Computed values

## triclinic In2MgS3Se (space group P1, #1)
DFT (LDA) results
hole effective mass (harmonic mean over directions): 0.391 m0
mixing enthalpy with respect to I-4 MgIn2Se4 and I-4 MgIn2S4: 1.816 meV per atom

## half-Heusler AsCoTi
DFT-r2SCAN results
remark: doubtful
hole effective mass (harmonic mean over directions): 0.665 m0